Computed values

HSE06 ΔSCF on r2SCAN+rVV10 geometries gives a surface Hf atom (bonded to 6 O, and to Cl of the adsorbate; 1.1 Å below the adsorbate-free surface's top heavy atom; one of 2 alike) beside intact adsorbed Si2Cl6 on bare monoclinic-phase HfO₂ (001) substrate (adsorbed at a surface density of 0.95 × 10¹⁴ per cm²) (remark: its lab check passed, but had no case like this; the surface is metastable, as it has a lower form; at best metastable, as a reacted form is lower; less sure for a transition metal in a compound) a core-level Hf 4f7/2 binding-energy shift (relative to the substrate's own line) of 0.25 eV.